Computed values

With transition-state theory on optB88-vdW//r²SCAN+rVV10, we obtain for MoO2Cl2 adsorbed on a full inhibitor layer of ethanol (bound by EtOH + OH* → C2H5O* + H2O; 3.4 per nm²) on amorphous WO3, OH coverage 4.1 nm⁻² (native WOx model) (1.46 nm² cell, gas at 10 Pa) (remark: not checked against measurements; one patch of a glass that a learned potential made; with estimated vibrations) a log10 of the equilibrium fractional coverage by the intact molecule, ignoring reactions (400 °C) of -7.1. Calculations on (cyclopentadienyl)trimethoxohafnium adsorbed on a full inhibitor layer of acetic acid (bound by AcOH → C2H3O2* + ½ H2; 7.6 per nm²) on pristine Ru(0001) (1.57 nm² cell, gas at 10 Pa) with transition-state theory on r²SCAN+rVV10 (remark: not checked against measurements; with estimated vibrations) yield a log10 of the equilibrium fractional coverage by the intact molecule, ignoring reactions (250 °C) of -10.0. Calculations on Mo(CO)6 adsorbed on a full inhibitor layer of (dimethylamino)trimethylsilane (bound by SiMe3(NMe2) + H* → SiC3H9* + C2H7N; 2.8 per nm²), less one molecule per cell, on a-SiO2 slab with 4.1 surface OH per nm² (1.45 nm² cell, gas at 10 Pa) with transition-state theory on HSE06-D3(BJ)//r²SCAN+rVV10 (remark: not checked against measurements; one patch of a glass that a learned potential made; the slab has a lower form; with estimated vibrations) yield a log10 of the equilibrium fractional coverage by the intact molecule, ignoring reactions (250 °C) of -6.7. With transition-state theory on rev-vdW-DF2//r²SCAN+rVV10, we obtain for RuO4 adsorbed on a full inhibitor layer of acetic acid (bound by AcOH + NH2* → C2H3O2* + NH3; 4.3 per nm²), less one molecule per cell, on non-crystalline Si3N4 with 4.3 surface NH2 and 4.3 surface NH per square nanometer (1.16 nm² cell, gas at 10 Pa) (remark: not checked against measurements; one patch of a glass that a learned potential made; the slab has a lower form; with estimated vibrations) a log10 of the equilibrium fractional coverage by the intact molecule, ignoring reactions (250 °C) of -6.8. With transition-state theory on rev-vdW-DF2//r²SCAN+rVV10, we obtain for bis(ethylcyclopentadienyl)ruthenium adsorbed on a full inhibitor layer of trimethoxy(phenyl)silane (bound by SiPh(OMe)3 → SiC8H11O2* + CH3O*; 1.1 per nm²), less one molecule per cell, on bare TiN(100) surface (1.78 nm² cell, gas at 10 Pa) (remark: not checked against measurements; with estimated vibrations) a log10 of the equilibrium fractional coverage by the intact molecule, ignoring reactions (250 °C) of -4.8. Calculations on butanethiol adsorbed on bare Cu(111) (0.88 nm² cell, gas at 10 Pa) with transition-state theory on rev-vdW-DF2//r²SCAN+rVV10 (remark: this method missed its lab check on desorption) yield a log10 of the equilibrium fractional coverage by the intact molecule, ignoring reactions (250 °C) of -5.0. Calculations on ZrCl4 adsorbed on a full inhibitor layer of (dimethylamino)trimethylsilane (bound by SiMe3(NMe2) → SiC5H14N* + ½ H2; 2.0 per nm²), less one molecule per cell, on pristine W(110) (1.48 nm² cell, gas at 10 Pa) with transition-state theory on r²SCAN+rVV10 (remark: not checked against measurements; with estimated vibrations) yield a log10 of the equilibrium fractional coverage by the intact molecule, ignoring reactions (250 °C) of 0.0. With transition-state theory on r²SCAN+rVV10, we obtain for H2 adsorbed on a full inhibitor layer of aniline (bound by aniline + OH* → C6H6N* + H2O; 2.7 per nm²) on a-TiO2 slab with 4.1 surface OH per nm² (1.46 nm² cell, gas at 10 Pa) (remark: this method missed its lab check on layers' densities and losses; one patch of a glass that a learned potential made) a log10 of the equilibrium fractional coverage by the intact molecule, ignoring reactions (250 °C) of -7.4. With transition-state theory on r²SCAN+rVV10, we obtain for MoO2Cl2 adsorbed on a full inhibitor layer of benzotriazole (bound by benzotriazole + OH* → C6H4N3* + H2O; 3.6 per nm²), less one molecule per cell, on a-Al2O3 slab with 7.2 surface OH per nm² (1.11 nm² cell, gas at 10 Pa) (remark: not checked against measurements; one patch of a glass that a learned potential made; the slab has a lower form; with estimated vibrations) a log10 of the equilibrium fractional coverage by the intact molecule, ignoring reactions (400 °C) of -4.7. Calculations on 3-hexyne adsorbed on amorphous MoO3 with 4.1 OH/nm² (model of the native oxide on Mo) (1.46 nm² cell, gas at 10 Pa) with transition-state theory on rev-vdW-DF2//r²SCAN+rVV10 (remark: not checked against measurements; one patch of a glass that a learned potential made) yield a log10 of the equilibrium fractional coverage by the intact molecule, ignoring reactions (250 °C) of -8.6. Calculations on (diisopropylamino)silane adsorbed on a full inhibitor layer of butanethiol (bound by BuSH → C4H9S* + ½ H2; 5.9 per nm²) on pristine Mo(110) (1.54 nm² cell, gas at 10 Pa) with transition-state theory on rev-vdW-DF2//r²SCAN+rVV10 (remark: not checked against measurements; with estimated vibrations) yield a log10 of the equilibrium fractional coverage by the intact molecule, ignoring reactions (250 °C) of -10.8. Calculations on H2O adsorbed on a full inhibitor layer of pyrrole (bound by pyrrole + OH* → C4H4N* + H2O; 3.3 per nm²) on amorphous HfO2 with 6.7 OH per nm² (1.19 nm² cell, gas at 10 Pa) with transition-state theory on ωB97M-V//r²SCAN+rVV10 (remark: r2SCAN+rVV10 missed its lab check on layers' densities and losses; one patch of a glass that a learned potential made) yield a log10 of the equilibrium fractional coverage by the intact molecule, ignoring reactions (250 °C) of -2.1. Calculations on tetrakis(dimethylamido)zirconium adsorbed on Cu2O(100) with 5.6 bridging OH per nm² (a model of copper's native oxide) (1.43 nm² cell, gas at 10 Pa) with transition-state theory on optB88-vdW//r²SCAN+rVV10 (remark: not checked against measurements; includes a rearrangement of the surface) yield a log10 of the equilibrium fractional coverage by the intact molecule, ignoring reactions (250 °C) of -5.3.